orthorhombic GaAlPBi (Pmm2)
functional: PET-OMAD-S (machine-learned potential)
volume: 25.4 Å³ per atom

tetragonal Mg$_2$GeSn (I4/mmm)
functional: DFT-HSE06
energy of formation: -0.05 eV per atom

TiRu2Al3 (P4/mmm)
functional: DFT-PBEsol
remark: without LO-TO splitting
top optical phonon: 360 cm⁻¹

TaCu (P4/mmm)
functional: DFT-PBEsol
resistivity from phonons at 300 K (in the basal plane): 10.90 μΩ cm
resistivity from phonons at 300 K (along c): 25.65 μΩ cm
electron-phonon coupling constant λ: 0.621
electrons' mean free path at 300 K: 5.298 nm

tetragonal TaNbIr$_4$Al$_6$ (I4/mmm)
functional: PET-OMat-S (machine-learned potential)
remark: without LO-TO splitting
top optical phonon: 405 cm⁻¹

trigonal KScTe$_2$ (P$\bar{3}$m1)
functional: DFT-PBEsol
bulk modulus: 33 GPa

monoclinic Cs$_2$AcLaTeS$_3$ (Pm)
functional: DFT-PBEsol
transverse speed of sound in a polycrystal: 1.892 km/s
elastic Debye temperature: 191.3 K

MoSnS2Se2 (Pm)
functional: r2SCAN+rVV10
lowest optical phonon at the zone centre (negative if imaginary): 72.59 cm⁻¹

tetragonal Ba$_2$ZnAl$_7$ (P$\bar{4}$m2)
functional: DFT-HSE06
volume: 23.3 Å³ per atom

ZnSnBi2 (I-42d)
functional: DFT (LDA)
remark: doubtful: it includes the strain energy of another functional's geometry
energy of formation: 0.12 eV per atom

monoclinic ZnSeF (C2), +2.4% biaxial strain parallel to (001), zero out-of-plane strain
functional: r2SCAN+D3(BJ)-ATM
calculated smallest direct gap: 1.925 eV

CdTe, strained +2.25% in shear between [001] and [110]
functional: DFT-PBEsol
lowest optical phonon at the zone centre (negative if imaginary): 140.5 cm⁻¹